DFT results

At the RS-DDH level, AtBr₂Cl (#36) shows a calculated Eg of 1.90 eV.

According to optB88-vdW, Ru₃Rh (#44) has a calculated Eg of 0.00 eV.

According to PBEsol, a (100)-oriented surface of Ca₂Ni₂GaC (#71) (8.0 Å thick) has a calculated Eg of 0.00 eV.

According to HSE06, a thin (110)-oriented layer of TaMn (~13 Å thick) has a calculated Eg of 0.00 eV.

At the HSE12s level, a (100) film of Ti2In5 (about 10 Å thick, with Cd for the outermost In) shows a calculated Eg of 0.00 eV.

According to HSE06, a (112̄0)-oriented surface of La₄InGa₃ (#166) (8.0 Å thick) has a calculated Eg of 0.00 eV.

At the PBEsol level, a (110)-oriented surface of Hf₄ZrCu (#123) (8.8 Å thick) shows a calculated Eg of 0.00 eV.

According to r2SCAN, a (112̄0)-oriented surface of WRuNiSi₃ (#160) (7.8 Å thick) has a calculated Eg of 0.00 eV.

According to r2SCAN, a thin (101)-oriented layer of Sc₂Sb (around 7 angstroms thick, outermost scandium swapped out for lutetium) has a calculated Eg of 0.00 eV.

According to HSE06, Sc₃Pd₂AlGa₃ (#174) has a calculated Eg of 0.00 eV.

At the HSE06+D3(BJ) level, CuAsO₂ (#2) shows a calculated Eg of 2.43 eV.

At the HSE06 level, a (112̄0)-oriented surface of SrZn₂ (#191) (11.1 Å thick) shows a calculated Eg of 0.00 eV.

According to SOGGA, a thin (100)-oriented layer of BaZn₂Sb₂ (about 13 Å thick, orientation given in the ordered crystal's axes, with mercury in place of the outermost zinc) has a calculated Eg of 0.00 eV.

According to HSEsol, PbZnSeTe (#156) has a calculated Eg of 0.71 eV.

At the HSEsol level, Ir2MnTe6 (C2/m) shows a calculated Eg of 0.00 eV.

At the HISS+SOC level, RbSb₂Se₄ (#2) shows a calculated Eg of 1.99 eV.

At the r2SCAN level, Eu₂MgZnAl₆ (#21) shows a calculated Eg of 0.00 eV.

According to rev-vdW-DF2, a (010)-oriented surface of Ba₂CaIn₂Sb₄ (#12) (7.7 Å thick) has a calculated Eg of 0.00 eV.

At the HSE06 level, a (110)-oriented surface of FeCo₄ (#87) (8.8 Å thick) shows a calculated Eg of 0.00 eV.

According to r2SCAN, a (100)-oriented surface of SrCuIn₃ (#107) (4.5 Å thick) has a calculated Eg of 0.00 eV.

At the HISS+SOC level, a (110)-oriented surface of Ag₂CdGeSe₂Te₂ (#42) (9.2 Å thick) shows a calculated Eg of 1.56 eV.

According to B1WC, Ca₂YAgSe₄ (#10) has a calculated Eg of 1.60 eV.

According to HSE06, a (001)-oriented surface of PdGa (#198) (12.2 Å thick) has a calculated Eg of 0.00 eV.

According to HISS, MgHg₂S₃ (#44) has a calculated Eg of 1.92 eV.